DFT results

- γ-silicon nitride (#227), at 4.5 GPa: PBEsol static ε_r 12.2 [measured: Si3N4 (amorphous) at ambient pressure: static permittivity = 7.5 (298 K)]
- trigonal Zn5CdSe6 (#156): PBEsol (remark: doubtful) static ε_r 10.4